Calculated properties

1. reaction of adsorbed MoOCl4 with adsorbed SiCl3 to adsorbed MoOCl3 and adsorbed SiCl4 on Mo/Si-terminated tetragonal MoSi2(110): rev-vdW-DF2 (remark: this method puts whole depositions too far uphill) reaction energy relative to isolated adsorbed species, without coadsorbate interactions -0.29 eV
2. dissociation of adsorbed SiF3CH3 into adsorbed SiF2CH3 and F on Pt(111): optB88-vdW//rev-vdW-DF2 (remark: not checked against measurements) reaction energy relative to isolated adsorbed species, without coadsorbate interactions 1.16 eV
3. fluorinated α-Al2O3(0001) slab with a terminal F density of 5.1 nm⁻² and a bridging F density of 5.1 nm⁻², etch step *AlF2 + *O + HF(g) + HF(g) → *AlF2-F + *O-H + HF(g) (HF splitting its H-F bond over AlF2 and O, with a second HF as the proton's relay), simulation cell of 1.37 nm²: r2SCAN+rVV10 (remark: not checked against measurements; other bonds change too; the product isn't quite the equation's) energy of the separated products relative to the separated reactants -0.45 eV, ΔE (separated reactants → adsorbed products) -1.11 eV
4. H2O2* dissociation to 2 OH* on the Mo(110) surface covered with 12.5 CO per nm², in-plane cell area 1.12 nm²: optB88-vdW//rev-vdW-DF2 (remark: not checked against measurements) reaction energy relative to isolated adsorbed species, without coadsorbate interactions -4.67 eV
5. CH3CCHNCH3* → CH3NCHCCH2* + H*, Al/Cu-terminated θ-CuAl2(101): rev-vdW-DF2 (remark: not checked against measurements; the surface itself rearranges) reaction energy relative to isolated adsorbed species, without coadsorbate interactions 0.13 eV
6. the reaction CH3OH* → CH2OH* + H* on Rh(111) precovered with 1.9 (MeCp) per nm², 1.57 nm² cell: optB88-vdW//rev-vdW-DF2 (remark: not checked against measurements) reaction energy relative to isolated adsorbed species, without coadsorbate interactions -0.02 eV
7. dissociation of adsorbed SiH2I2 into adsorbed SiHI2 and H on Co/Si-terminated CoSi(100) with 20.5 preadsorbed Co atoms per nm², in-plane cell area 1.17 nm²: RPBE//rev-vdW-DF2 (remark: not checked against measurements; an adsorbed state may be short-lived; it may split as it lands) reaction energy relative to isolated adsorbed species, without coadsorbate interactions -1.69 eV
8. reaction Ru(Me-amd)2(CO)2* → Ru(Me-amd)(CO)2* + Me-amd* on Ru(0001), Me-amd: N,N'-dimethylacetamidinate: rev-vdW-DF2 (remark: this method puts whole depositions too far uphill; a ligand is bound by another atom than usual) reaction energy relative to isolated adsorbed species, without coadsorbate interactions -0.67 eV